First-principles data

At the r²SCAN level, an O atom (bonded to 2 In and 2 Zn; 2.99 Å from the defect) at an O vacancy with one H 2.5 Å away (charge -1; as H on metal; the missing O was bonded to 1 In and 3 Zn; the metals nearest to the vacant site are In at 1.6 Å, Zn at 1.8 Å, Zn at 1.8 Å, Zn at 2.1 Å and In at 3.4 Å) in amorphous In-Zn oxide (In:Zn = 1:2) (remark: such values missed their lab check; a learned potential made the glass; it may ionize in a larger cell; metals trap two of the electrons, and in HSE06 such forms are almost never as stable as charge +1) shows a ¹⁷O QCC (C_Q) of -2.88 MHz and an EFG asymmetry parameter η of 0.32.
At the r²SCAN level, C on B's site next to C on N's site in h-BN (P63/mmc) (at the measured lattice, charge 0) (remark: such values missed their lab check) shows an average change in nitrogen 1s binding energy from its perfect-crystal value for 2 atoms 1.9 Å from the defect center (initial-state approximation) of 1.17 eV, an average change in nitrogen 1s binding energy from its perfect-crystal value for 2 atoms 2.6 Å from the defect center (initial-state approximation) of -0.10 eV, an average change in nitrogen 1s binding energy from its perfect-crystal value for 2 atoms 3.2 Å from the defect center (initial-state approximation) of -0.19 eV and an initial-state N 1s core-level binding energy shift relative to the pristine crystal for an atom 3.6 Å from the defect center of 0.19 eV.
At the RPBE//r²SCAN+rVV10 level, the reaction O-SiH2(NHtBu)* + OH → O-SiH(NHtBu)(OH)* + H (ligand's substitution by a radical; following O-H* + SiH2(NHtBu)2 → O-SiH2(NHtBu)* + tBuNH2; the grafted Si is bonded to one O of the surface) on α-cristobalite SiO2(101) terminated by 4.9 non-geminal single silanol groups per nm² (periodic surface cell, 1.63 nm²) (remark: not checked against measurements; other bonds change too) shows a net reaction energy including product desorption, from separated reactants to separated products of 0.01 eV.
At the harmonic transition-state theory on rev-vdW-DF2 level, CH3CH(CH3)O* dissociation to CH3CH(CH2)O* + H* on the Ti5Si3(0001) surface exposing both Si and Ti (remark: this method missed its lab check on barriers; the program warned about an electronic state; further bonds break past the saddle) shows a 200 °C forward rate constant, log10(k/s⁻¹) of 3.1, a 300 °C forward rate constant, log10(k/s⁻¹) of 4.7, a 400 °C forward rate constant, log10(k/s⁻¹) of 5.8 and a 300 °C reverse rate constant per site at unit coverages, log10(k/s⁻¹) of -0.9.
At the r²SCAN+rVV10 level, one H2 molecule in a-HfAl2O5 (lowest-energy site in one cell, centered 2.27 Å from the nearest atom of the pristine glass, shortest contact H–O 2.03 Å) (remark: not checked against measurements; a learned potential made the glass; for the intact gas, which may also react with the glass) shows an E_sol (vs. free gas, < 0 if bound) of 0.22 eV and a zero-point energy correction to the solution energy of 0.17 eV.
At the r²SCAN+rVV10 level, the etch step (*C)3Si• + HF(g) → (*C)3SiF + H(g) (the dangling bond taking F from HF) on 4H-SiC(0001), with one H on each top Si atom (0.98 nm² cell) (remark: on the hexagonally stacked one of this polytype's two terraces) shows a Si-F distance at the transition state (a bond that the reaction forms) of 2.07 Å, a scissile F–H bond length in the transition structure of 1.26 Å and a lower bound on the magnitude of the TS imaginary frequency of 666 cm^-1.
According to RPBE//r²SCAN+rVV10, the reaction O-H* + O-Zr(C5H5)(NMe2)2* → (O)2Zr(C5H5)(NMe2)* + HNMe2 (later ligand exchange; following O-H* + ZrCp(NMe2)3 → O-Zr(C5H5)(NMe2)2* + HNMe2; the grafted Zr is bonded to one O of the surface) on Si(100)-(2×1), with one OH and one H on each dimer, and every OH on the same side of the row (1.18 nm² cell) (remark: r2SCAN+rVV10 missed its lab check on barriers; may be largely strain) has an activation energy E_a of 0.32 eV, a backward activation energy from the adsorbed product complex of 0.63 eV and an overall energy barrier including desorption (largest rise from any state to a subsequent one) of 0.32 eV.
At the r²SCAN+rVV10//rev-vdW-DF2 level, the reaction AlH3(N(CH3)3)* → AlH2(N(CH3)3)* + H* on Rh(111) precovered with 2.5 Me-amd per nm² (1.57 nm² cell, Me-amd: N,N'-dimethylacetamidinate) (remark: the same calculation in rev-vdW-DF2 missed its lab check on clean surfaces' barriers; it may split as it lands; the slab's lower magnetic state isn't used) shows an activation barrier relative to the adsorbed reactant of 0.10 eV.
At the harmonic transition-state theory on RPBE//rev-vdW-DF2 level, the reaction Ni(CH2CHCH2)(Cp)* → Ni(CH2CHCH2)* + (Cp)* on Al-terminated Ni2Al3(10-11) (remark: DFT didn't follow the whole path) shows a 200 °C forward rate constant, log10(k/s⁻¹) of 2.5, a 300 °C forward rate constant, log10(k/s⁻¹) of 4.2, a 400 °C forward rate constant, log10(k/s⁻¹) of 5.4, a 300 °C reverse rate constant per site at unit coverages, log10(k/s⁻¹) of -16.0 and a log10 of the reactive uptake coefficient per gas-surface collision at T = 300 °C of -10.1.
At the r²SCAN+rVV10 level, one Ne atom in a-LaAlO3 (remark: not checked against measurements; a learned potential made the glass; in some cells the top is approximate, as no saddle converged, or a structure isn't fully relaxed, or a lower site may be missing) shows a 5-cell median of the bottleneck energy on the easiest diffusion path through the glass, relative to the most stable site of 1.52 eV and an activation energy for diffusion with ZPE correction (peak of the most favourable route through the glass, measured from the lowest-energy site, median across 5 cells) of 1.53 eV.
According to DD-RSH-CAM, a strontium-on-zinc substitution in zinc-blende SZn (F-43m) has a shortest Sr–S bond length, q = +1 of 2.73 Å, a Sr dopant offset from the lattice site at q = +1 of 0.88 Å, a shortest Sr–S bond length, q = 0 of 2.67 Å and a Sr dopant offset from the lattice site at q = 0 of 0.13 Å.
According to RPBE//rev-vdW-DF2, the reaction ZrF* + H* → Zr* + HF* on Si-terminated ZrSi2(021) (axes c < a < b) (remark: this method puts whole depositions too far uphill) has a Δ_rE for separately adsorbed species of 2.54 eV.
At the rev-vdW-DF2 level, the band of the Ga-O stretch of OH bonded to Ga (the lower in wavenumber of 2 such; one mode per cell) at the reacting site before the step O-H* + Si(OEt)4 → O-Si(OEt)3* + EtOH on amorphous InGaZnO4 with 6.9 OH per nm² (1.2 nm² cell) (remark: such values missed their lab check in r2SCAN+rVV10; one small patch, and a learned potential made the glass) shows a harmonic vibrational frequency of 589 cm^-1.
At the transition-state theory with Eckart tunneling on r²SCAN-D4//ωB97X-D3(BJ) level, the reaction of Sn(CH3)3I with HI to form Sn(CH3)2I2 and CH4 in the gas phase (remark: the same calculation in ωB97M-V missed its lab check on rates) shows a log₁₀ of the rate coefficient in cm³ molecule⁻¹ s⁻¹ at 100 °C in the high-pressure limit of -22.5, a log₁₀ of the rate coefficient in cm³ molecule⁻¹ s⁻¹ at 200 °C in the high-pressure limit of -20.7, a log₁₀ of the rate coefficient in cm³ molecule⁻¹ s⁻¹ at 300 °C in the high-pressure limit of -19.5 and a log₁₀ of the rate coefficient in cm³ molecule⁻¹ s⁻¹ at 400 °C in the high-pressure limit of -18.6.
According to r²SCAN, an O atom (bonded to 1 In and 2 Ga; 1.95 Å from the defect) at interstitial H (charge +1; as a hydroxyl; nearest metals Ga at 2.5 Å, In at 2.6 Å, Ga at 2.7 Å, In at 2.9 Å and Ga at 2.9 Å) in amorphous In-Ga-Zn oxide (In:Ga:Zn = 2:3:1) (remark: not checked against measurements; a learned potential made the glass; without the cell's charged background, about 0.2 eV higher per unit of positive charge; with the core hole its sign may differ) has an initial-state O 1s core-level shift (CLS) from the mean O binding energy in the defect-free film of 0.38 eV and an initial-state O 1s core-level shift (CLS) from the same atom's binding energy in the pristine structure of 0.48 eV.
According to HSE06 on r²SCAN geometries, an O atom (bonded to 2 Ga and 1 Zn; 3.25 Å from the defect) at interstitial H (charge +1; as a hydroxyl; nearest metals Ga at 2.3 Å, Ga at 2.3 Å, Zn at 2.4 Å, Ga at 2.7 Å and Zn at 3.0 Å) in amorphous Ga-Zn-O with Ga:Zn = 1:1 (remark: such values missed their lab check; a learned potential made the glass; includes a lasting rearrangement of the glass) has a ¹⁷O QCC (C_Q) of 6.73 MHz.
According to HISS + one-dimensional multiphonon theory with HSE06 coupling, an arsenic-vacancy complex in C (Fd-3m) (total magnetic moment 1 μB for q = 0 and 0 μB for q = -1) (remark: the carrier changes its orbital on the way; from an extrapolated curve; other routes probably dominate; such values missed their lab check badly, and real capture can be far faster) has a σ_p(T = 300 K) for direct multiphonon capture of a hole at a defect of charge -1 of 7e-24 cm².
At the LC-ωPBE-D3(BJ)/SMD//B3LYP-D4 level, hydrolytic cleavage of the silicon–oxygen bond of the SiO2 model compound Si(OSiH3)3-OH facilitated by aqueous NH3 (extra explicit waters: 3, etchant: 1 M, mechanism: associative) (remark: this method missed its lab check) shows a Gibbs free energy of association of the separated reactants into the reactant complex at 25 °C of 5.8 kJ/mol, a Gibbs energy of activation Δ‡G for TS1 measured from the isolated reactants (formation of the Si-O bond, 25 °C) of 63.2 kJ/mol, a free energy of intermediate 1 (adduct) at 25 °C with respect to the separated reactants of 45.7 kJ/mol, a G(INT2, adduct) − G(separated reactants) at 25 °C of 34.2 kJ/mol, a free energy of the H-transfer transition state TS3 relative to the isolated reactants at 25 °C of 52.9 kJ/mol and a free energy of the Si–O bond-breaking transition state TS4 relative to the isolated reactants at 25 °C of 61.8 kJ/mol.
At the r²SCAN level, W on Ga's site with added H near the interface of amorphous SiO2 on β-Ga2O3(-201) (2.6 Å inside β-phase Ga2O3 from interface #1) (remark: one site in one model; includes a wider rearrangement of the stack; not checked against measurements) shows a H binding energy at fixed charge state q = 0 (free-atom reference, positive = bound) of 2.16 eV.
According to r²SCAN+rVV10, Mg_2/Ge(100)-p(2×2), clean, asymmetric dimers (lowest-energy structure found, unreacted with the surface) (remark: this method missed its lab check; may include a change of the surface itself; the flat form may be barely stable, or a saddle; the flat form isn't level) has an energy gain per atom on clustering of isolated adatoms (positive if clustering is favorable) of 0.05 eV, an energy to remove one atom from the cluster as an isolated adatom of 0.09 eV, a per-atom energy with the bulk metal as zero of -0.16 eV and an E_b/n relative to isolated gas-phase atoms (positive = bound) of 1.98 eV.
At the r²SCAN+rVV10//rev-vdW-DF2 level, the reaction N2H4* → 2 NH2* on Mo(110) precovered with 1.1 PhMe per nm² (cell cross-section 1.75 nm^2) (remark: the same calculation in rev-vdW-DF2 missed its lab check on clean surfaces' barriers; any barrier to entering the layer is left out) shows a transition-state energy referenced to the vapor-phase reactant of -1.27 eV.
At the r²SCAN level, a Zn atom (bonded to 5 O; to 4 O without the defect; 3.50 Å from the defect) at an O vacancy holding one H (charge -1; as H on metal; the missing O was bonded to 1 Ga and 3 Zn; nearest metals Ga at 1.8 Å, Zn at 2.1 Å, Zn at 2.2 Å, Zn at 2.8 Å and Zn at 3.2 Å) in amorphous Ga-Zn-O with Ga:Zn = 1:2 (remark: such values missed their lab check; a learned potential made the glass; metals trap two of the electrons, and in HSE06 such forms are almost never as stable as charge +1) shows a ⁶⁷Zn quadrupole coupling C_Q (eQV_zz/h) of -17.5 MHz and an EFG asymmetry parameter η of 0.20.
According to PBEsol on rescaled r²SCAN geometries, interstitial S in WN (Pm-3m) (most stable site, S takes a site of N and pushes that atom out, S next to 4 W and 8 N, host N displaced off the lattice sites, S taken from H2S with release of H2) (remark: not checked against measurements; the lowest interstitial has a host atom off its site, which may take a high barrier to reach; in the undisturbed crystal it would dissolve less, bind to vacancies more strongly and perhaps move faster) has an E_sol (no ZPE) of 2.99 eV and a dissolution energy with r2SCAN zero-point correction of 2.93 eV.
According to r²SCAN-D4/SMD//B3LYP-D4, the aqueous oxidation of the Si-H bond of SiH(NH2)2-H (a cluster model of hydrogen-rich nitride or polysilazane) by HO2⁻ (3 further explicit waters, etchant at 1 mol/L, multistep oxidation) (remark: this method missed its lab check) has a free energy of adduct intermediate IM3 with respect to the isolated reactants at 25 °C of -32.6 kJ/mol, a Gibbs energy of the fourth transition state relative to the separated reactants (H-O forms, Si-H breaks, O-O breaks and H transfer, 25 °C) of 6.6 kJ/mol and a Gibbs free energy of the product complex relative to the separated reactants at 25 °C of -440.0 kJ/mol.
According to HSE06, C on O's site next to Cl on O's site in alpha-Al2O3 (R-3c) (charge 0, spin 1/2, about C1 symmetry, nucleus: Al with 5 O at 1.86 to 2.08 Å and 1 C at 1.90 Å, 1.9 Å from the atom with the most spin) (remark: the isotropic part lacks core polarization) has a ²⁷Al isotropic hyperfine coupling constant of -16.0 MHz and a b(²⁷Al) = (A_∥ − A_iso)/2 of 3.77 MHz.
At the B3LYP-D4/C-PCM level, the transition state in the aqueous oxidation of the Ge-Ge bond of GeH2(GeH3)-GeH3 (a cluster model of germanium) by H2O2 (no further explicit waters, etchant at 1 mol/L, one-step oxidation; at this point: 2 Ge-O bonds form, Ge-Ge breaks, O-O breaks and H transfer) (remark: a closed shell was kept, though an open one is lower) shows a length of the Ge–Ge bond to the leaving group of 2.646 Å, a magnitude of the imaginary vibrational frequency of 511 cm^-1, a Ge···O distance for the bond being formed of 2.343 Å and a bond angle between the attacking and departing groups of 56 degrees.
At the optB88-vdW//rev-vdW-DF2 level, Ir(100) with adsorbed SiH2OC(CH3)(CHC(CH3)(O)) (remark: the same calculation in rev-vdW-DF2 missed its lab check) shows a formation energy referenced to gas-phase CH4, H2O, SiH4 and H2 of 1.62 eV.
At the r²SCAN with HSE06 band edges level, a tungsten-on-aluminum substitution in Al8As7Sb (F-43m) (ordered alloy, 16e, local environment 3As+1Sb, average bond 2.49 Å) (remark: a further charge may be stable) shows a maximum stable charge state, q_max of 1 e and a lowest thermodynamically stable charge state of 0.00 e.
According to r²SCAN ΔSCF on HSE06+D3(BJ) geometries, an O atom (bonded to 3 Hf at 2.02 to 2.25 Å; 1.9 Å from the defect's centre; 4.9 Å into the amorphous HfO2 from the interface) at an O vacancy (charge +2; 5.1 Å into the amorphous HfO2 from the interface) in a stack of amorphous HfO2 on monolayer MoS2 (remark: atoms' shifts narrowly missed their lab check; one small model of the interface; includes a wider rearrangement of the stack) has an O 1s core-level shift relative to the same atom in the defect-free structure of 0.63 eV.
At the LAK on r²SCAN geometries level, a Zn atom (bonded to 4 O at 1.95 to 2.16 Å) in amorphous In-Ga-Zn-O (In:Ga:Zn = 1:3:6) (undefected host, quenched structure no. 5) (remark: such values missed their lab check; a learned potential made the glass) shows a ⁶⁷Zn quadrupole coupling C_Q (eQV_zz/h) of 23.1 MHz.
At the RPBE level, a single Re atom adsorbed on Pd(111) (remark: the same calculation in r2SCAN+rVV10 missed its lab check on metal adatoms; functionals disagree on its spin; the slab's magnetism may be an artefact) shows an E_ads (vs. isolated atom, negative = bound) of -3.531 eV.
According to CCSD(T)//ωB97X-D3(BJ), the Pd(O2CH)⁺ + O2CH + 2e⁻ channel in electron ionization of gas-phase Pd(O2CH)2 (remark: not checked against measurements; spin-contaminated) has a thermochemical threshold at 0 K of 12.64 eV.